DFT results

Mo3CoNi2Si3 (Imm2) was studied in DFT (PBEsol), where its lowest optical phonon at the zone centre (negative if imaginary) equals 72.33 cm⁻¹. Within DFT (PBEsol), a neutral vacancy on the Hf sublattice (6-fold site) in hexagonal Hf3GeN2 (No. 194) (48 atoms per supercell, pure elements as reference) (remark: doubtful) is found to have a formation energy of 3.13 eV. Within BEEF-vdW, an Au atom occupying a Co lattice site (next to 5 Hf and 2 Zr) in orthorhombic Co2ZrHf3 (No. 26) (1/8 substitution) is found to have a density of states within about 0.4 eV of the Fermi level of 0.795 states/eV per atom. tetragonal Al2Co3W(101) (No. 123) (film thickness 5.3 Å) was studied in HSE06 hybrid DFT, where its calculated band gap equals 0.00 eV. Within HSE06 hybrid DFT, rhombohedral AgLaSeTe(11-20) (No. 166) (film thickness 9.5 Å) is found to have a calculated band gap of 2.37 eV. Within HSE06 hybrid DFT, triclinic Bi2Hg13Se9Te6 (No. 1) (two solute atoms near each other) (remark: doubtful: it includes the strain energy of another functional's geometry) is found to have an interaction energy of the pair (negative for attraction) of -0.734 eV. Within r2SCAN meta-GGA, P substituting for C (site 2 of 4) in SnSi5C6 (R3) (1 in 24) is found to have a substitution energy of 2.57 eV. Within HSE06 hybrid DFT, the (010) surface of RuPSe (P21/c) (5.9 Å film) (remark: doubtful: it includes the strain energy of another functional's geometry) is found to have a surface energy of 1.27 J/m². Within MACE-MPA-0 (machine-learned potential), Gd2S3-type Sc2O3(100) (No. 62) (film thickness 8.4 Å) is found to have a surface energy of 0.68 J/m². Within r2SCAN+rVV10, Se substituting for Br in Y2O2BrI (P4mm) (1 in 4) is found to have a net spin moment of the cell of 1 μB. A Lu atom occupying a Ta lattice site in trirutile VTa2O6 (1/8 substitution) was studied in HSE06 hybrid DFT (remark: not the ground state; doubtful), where its calculated widest gap near the Fermi level equals 1.489 eV. tetragonal CuPtSc(100) (No. 107) (film thickness 8.4 Å) was studied in r2SCAN meta-GGA, where its mean distance to the nearest neighbour equals 2.655 Å, its distance between the film's outermost nuclei equals 6.591 Å and its shortest distance between two atoms equals 2.627 Å. Within HSE06 hybrid DFT, P substituting for Sn in stannite Cu2CdSnS4 (I-42m) (1 in 4) is found to have a calculated widest gap near the Fermi level of 0.819 eV and a calculated gap between filled and empty levels of 0.000 eV. When undoped Cu2CdSnS4 (tetragonal, I-42m) is measured, the band gap is 1.38 eV. Within PET-OMat-S (machine-learned potential), monoclinic Cu9AgAl2Ni3 (No. 8) is found to have a formation energy of -0.03 eV per atom. Neutral Co on the Pt site in tetragonal Al4Ni2PtCo (No. 139) (32-atom simulation cell) was studied in SCAN, where its density of states within about 0.4 eV of the Fermi level equals 0.323 states/eV per atom, its spin polarisation near the Fermi level equals -1.54 %, its net spin moment of the cell equals 7.496 μB and its largest spin moment on one atom equals 1.400 μB. Within HSE06 hybrid DFT, a Pd atom occupying a Ru lattice site (14-fold site) in orthorhombic Al4AuRu3 (No. 47) (1/12 substitution) is found to have a substitution energy of -0.04 eV. Within HSE06 hybrid DFT, rhombohedral PtFe3(0001) (No. 166) (film thickness 3.4 Å) is found to have a calculated band gap of 0.00 eV. Within r2SCAN meta-GGA, rhombohedral Al2Co3Ti2(11-20) (No. 160) (film thickness 4.1 Å) (remark: doubtful) is found to have a mean distance to the nearest neighbour of 2.387 Å, a distance between the film's outermost nuclei of 2.905 Å and a shortest distance between two atoms of 2.208 Å. Within mTASK, rhombohedral Sc2AsSb (No. 166) is found to have a density of states within about 0.4 eV of the Fermi level of 0.110 states/eV per atom. A P atom occupying a Sb lattice site in tetragonal Bi2Zr4Sb (No. 122) (1/4 substitution) was studied in PET-OMat-S (machine-learned potential) (remark: doubtful: the cell isn't fully relaxed), where its substitution energy equals -0.90 eV. monoclinic CaBa2B2Se6 (No. 12) was studied in DFT (PBEsol), where its volume equals 26.6 Å³ per atom. Within HSE06 hybrid DFT, monoclinic Mg4Be2TeSe2S3 (No. 8) is found to have a hole mass (harmonic mean over directions) of 0.512 m_e and an energy of mixing from BeMg2Te2Se and BeMg2SeS2 in the Cm structure of 58.48 meV/atom. rhombohedral Cu3Pt5 (No. 166) was studied in BEEF-vdW, where its density of states within about 0.4 eV of the Fermi level equals 0.787 states/eV per atom, its shear modulus (Hill average) equals 70.61 GPa, its Young's modulus (Hill average) equals 187.9 GPa, its elastic constant C11 equals 307.2 GPa, its elastic constant C12 equals 129.3 GPa and its elastic constant C13 equals 124.7 GPa. Within OFR2, Sn substituting for Ga (14-fold site) in Rh2NiGa3 (P4/mmm) (1 in 12) is found to have a density of states within about 0.4 eV of the Fermi level of 0.461 states/eV per atom.